rhombohedral BiSc2NaO6 [No. 146] / r2SCAN / cell volume per atom: 13 A^3/atom
monoclinic VTaNb2C2 [No. 8] / r2SCAN+SOC / cell volume per atom: 13 A^3/atom
hexagonal Mo3As2P [No. 190] / HISS / cell volume per atom: 15 A^3/atom
monoclinic MoTa3As4 [No. 5] / r2SCAN / cell volume per atom: 17 A^3/atom
trigonal SnTi2S5Se [No. 156] / rVV10 / cell volume per atom: 22 A^3/atom
orthorhombic IrAsTe [No. 31], biaxially strained by +2% in the (100) plane / SCAN+rVV10 / cell volume per atom: 21 A^3/atom
orthorhombic Ag3Zr6TiHf2 [No. 65] / SevenNet-l3i5 (machine-learned potential) / cell volume per atom: 21 A^3/atom
tetragonal Y2AsO2 [No. 139] / LDA / cell volume per atom: 17 A^3/atom